Calculated properties

compound & space group & case & theory & result \\
\hline
InGa2AlSb4 & No. 160 & - & PBEsol & lowest zone-center optical phonon frequency (negative if imaginary) 31.09 cm-1; κ_l,avg (300 K) 11.41 W m⁻¹ K⁻¹; lattice thermal conductivity perpendicular to the c axis at 300 K 12.96 W m⁻¹ K⁻¹; average lattice thermal conductivity of the isotopically pure crystal at 300 K 11.54 W m⁻¹ K⁻¹ \\
CoGaAl2 & No. 63 & - & SevenNet-l3i5 (machine-learned potential) & lowest zone-center optical phonon frequency (negative if imaginary) 80.80 cm-1 \\
AgIr7 & No. 123 & (110) in-plane biaxial strain of -1% & PET-OMat-S (machine-learned potential) & lowest zone-center optical phonon frequency (negative if imaginary) 50.05 cm-1 \\
Sr2CaO3 & No. 164 & - & PET-OMat-S (machine-learned potential) & lowest zone-center optical phonon frequency (negative if imaginary) 93.57 cm-1; κ_l,avg (300 K) 5.985 W m⁻¹ K⁻¹; lattice thermal conductivity perpendicular to the c axis at 300 K 5.834 W m⁻¹ K⁻¹; phonon thermal conductivity along the c-axis at 300 K 6.286 W m⁻¹ K⁻¹; average lattice thermal conductivity of the isotopically pure crystal at 300 K 6.003 W m⁻¹ K⁻¹ \\
NbAs2 & No. 12 & (100) in-plane biaxial strain of +3% & PET-OMat-S (machine-learned potential) & lowest zone-center optical phonon frequency (negative if imaginary) 111.0 cm-1 \\
MgCdSi2P4 & No. 82 & (001) in-plane biaxial strain of +2.4% & HISS & lowest zone-center optical phonon frequency (negative if imaginary) 100.3 cm-1 \\
RbMgBi & P4/nmm & -0.75% biaxial strain in the (110) plane & PBEsol & lowest zone-center optical phonon frequency (negative if imaginary) 52.23 cm-1 \\
Ca3Zn & No. 187 & - & HSE06 & lowest zone-center optical phonon frequency (negative if imaginary) 58.38 cm-1 \\
PbSr3S4 & P4/mmm & - & PBEsol & lowest zone-center optical phonon frequency (negative if imaginary) 41.65 cm-1; average ε_∞ 7.064; static refractive index n(0) averaged over directions 2.658 \\
CdHg3S4 & No. 160 & pressure: 0.5 GPa & r2SCAN & lowest zone-center optical phonon frequency (negative if imaginary) 19.27 cm-1 \\
MgCd2S3 & No. 164 & (0001) in-plane biaxial strain of +4.5% & r2SCAN & lowest zone-center optical phonon frequency (negative if imaginary) 70.99 cm-1; average ε_∞ 6.773; static refractive index n(0) averaged over directions 2.602 \\
As2Se3 & P-3m1 & - & r2SCAN+D3(BJ) & lowest zone-center optical phonon frequency (negative if imaginary) 43.28 cm-1 \\
Si4GeSn3 & No. 25 & pressure: 2 GPa & GFN1-xTB (tight binding) & lowest zone-center optical phonon frequency (negative if imaginary) 16.83 cm-1 \\
Ca3InO & No. 221 & - & BEEF-vdW & lowest zone-center optical phonon frequency (negative if imaginary) 105.5 cm-1 \\
Y2TeSeF2 & No. 12 & (010) in-plane biaxial strain of +0.5% & r2SCAN & lowest zone-center optical phonon frequency (negative if imaginary) 35.49 cm-1 \\
CdGaSbSe & No. 160 & - & r2SCAN & lowest zone-center optical phonon frequency (negative if imaginary) 41.01 cm-1 \\
TiTaCr4 & No. 216 & (110) in-plane biaxial strain of +1% & MACE-MPA-0 (machine-learned potential) & lowest zone-center optical phonon frequency (negative if imaginary) 118.0 cm-1 \\
RuRh3 & Pmmm & - & LDA & lowest zone-center optical phonon frequency (negative if imaginary) 154.8 cm-1 \\
hexagonal-diamond Ge & - & (11-20) in-plane biaxial strain of +2.4% & vdW-DF3-opt2 & lowest zone-center optical phonon frequency (negative if imaginary) 38.03 cm-1 \\
InB3AsSb3 & No. 156 & - & r2SCAN & lowest zone-center optical phonon frequency (negative if imaginary) 17.70 cm-1 \\
Sn4ZrS4Se6 & No. 156 & - & rVV10 & lowest zone-center optical phonon frequency (negative if imaginary) 13.42 cm-1 \\
MnCoNiTl & No. 216 & constrained to the MnCoNiSn lattice & PET-OMat-S (machine-learned potential) & lowest zone-center optical phonon frequency (negative if imaginary) 176.2 cm-1 \\
KLi2P & No. 160 & - & PBEsol & lowest zone-center optical phonon frequency (negative if imaginary) 68.99 cm-1; κ_l,avg (300 K) 3.266 W m⁻¹ K⁻¹; lattice thermal conductivity perpendicular to the c axis at 300 K 3.602 W m⁻¹ K⁻¹; phonon thermal conductivity along the c-axis at 300 K 2.594 W m⁻¹ K⁻¹; average lattice thermal conductivity of the isotopically pure crystal at 300 K 3.317 W m⁻¹ K⁻¹ \\
RhPtAl2 & No. 123 & - & HSE03 & lowest zone-center optical phonon frequency (negative if imaginary) 95.39 cm-1 \\